First-principles data

When BaHfSb$_2$O$_8$ (space group P-3m1, no. 164) is calculated with r2SCAN meta-GGA (remark: doubtful), the hole mass (harmonic mean over directions) is 2.697 m_e.
When LiNaPb$_2$Cl$_6$ (space group R3, no. 146) is calculated with DFT (PBEsol), the volume is 26.1 Å³ per atom.
When C$_{22}$H$_{18}$Cl$_2$N$_2$Pd (space group P-1, no. 2) (under 4 GPa) is calculated with DFT-LDA, the computed smallest direct gap is 2.386 eV.
We ran r2SCAN meta-GGA on Ti$_4$CoCu$_8$Al$_3$ (space group P4/mmm, no. 123) (under 4 GPa) and found that its change in volume is -2.646 %.
When Zn$_3$STe$_2$ (space group P3m1, no. 156) (uniaxial strain ε = +0.5% along [1-100]) is calculated with PBEsol+D3, the hole mass (harmonic mean over directions) is 0.266 m_e.
When FePt$_5$ (space group Cmmm, no. 65) (spin polarization neglected) is calculated with DFT-LDA, the density of states within about 0.4 eV of the Fermi level is 1.814 states/eV per atom.
When RuCuP (space group F-43m, no. 216) is calculated with r2SCAN meta-GGA, the formation energy is -0.29 eV per atom.
When Na$_3$Ba$_3$Sb$_2$Bi (space group P-62m, no. 189) is calculated with DD-r2SCANH, the computed smallest direct gap is 1.496 eV.
When CrSn$_2$O$_6$ (space group P4$_2$/mnm, no. 136) (uniaxial strain ε = -1.6% along [110]) is calculated with DFT (PBEsol), the computed band gap is 0.00 eV.
We ran DFT-LDA on HfSi$_3$C$_4$ (space group Amm2, no. 38) and found that its mean electron effective mass is 0.44 electron masses.
We ran HSE06 hybrid DFT on W2Mo (space group Cmcm) (+0.8% biaxial strain in the (001) plane) and found that its computed band gap is 0.00 eV.
When Mg$_2$Mn$_2$S$_3$Te (space group R3m, no. 160) (using the Mg$_2$Hg$_2$S$_3$Te cell parameters) is calculated with HSE06 hybrid DFT, the net magnetic moment is 1.25 μB per atom.
We ran PBEsol+DMFT on iron distannide (FeSn$_2$) (space group I4/mcm, no. 140) ((001) biaxial strain, ε$_∥$ = -2.4%, ε$_⊥$ = 0) and found that its computed band gap is 0.00 eV.
When GaAlSe2 (space group P-6m2) is calculated with rev-vdW-DF2, the formation energy is -0.65 eV per atom.
We ran DFT (PBEsol) on YInPbCl$_6$ (space group P312, no. 149) and found that its computed smallest direct gap is 3.547 eV.
When WTeO$_6$ (space group P-3, no. 147) is calculated with SCAN (remark: doubtful: it includes the strain energy of another functional's geometry), the energy relative to the R-3 order is -2.602 meV/atom.
We ran DFT (PBEsol) on AuGa$_2$PSe$_2$ (space group I-4m2, no. 119) (using the AgGa$_2$PSe$_2$ cell parameters) and found that its reflectance at 589 nm is 33.02 %, its refractive index at 589 nm is 3.494, its extinction coefficient at 589 nm is 0.820, its refractive index at 193 nm is 1.830 and its extinction coefficient at 193 nm is 2.613.
When Zr$_2$PbP (space group P6$_3$/mmc, no. 194) is calculated with DFT-LDA (remark: doubtful: the average over energy may be far from the value at the Fermi level itself, and can even change the other way), the density of states within about 0.2 eV of the Fermi level is 0.745 states/eV per atom.
We ran r2SCAN meta-GGA on Zr$_3$Co$_2$Cu$_3$ (space group P-62m, no. 189) (uniaxially strained by -2.25% along [0001], zero transverse strain) and found that its density of states within about 0.2 eV of the Fermi level is 0.797 states/eV per atom, its energy relative to the unstrained cell is 4.773 meV/atom and its uniaxial stress, positive in tension is -4.628 GPa.
We ran PET-OMat-S (machine-learned potential) on Sc$_6$Si$_2$BC (space group C2/m, no. 12) and found that its lowest optical phonon at the zone centre (negative if imaginary) is 130.7 cm⁻¹.
We ran r2SCAN meta-GGA on MgZn$_4$SSe$_4$ (space group I-4m2, no. 119) (using the CdZn$_4$SSe$_4$ cell parameters) and found that its mean electron effective mass is 0.15 electron masses.
When TiHf$_2$VO$_8$ (space group C222, no. 21) ((100) biaxial strain, ε = +1%) is calculated with OFR2, the density of states within about 0.4 eV of the Fermi level is 0.177 states/eV per atom, the spin polarisation near the Fermi level is 96.55 % and the largest spin moment on one atom is 0.946 μB.
When Ni$_7$Ga (space group I4/mmm, no. 139) is calculated with DFT (PBEsol), the bulk modulus is 220 GPa.
We ran r2SCAN meta-GGA on Cd5S3Se2 (space group Cm) and found that its hole mass (harmonic mean over directions) is 0.320 m_e.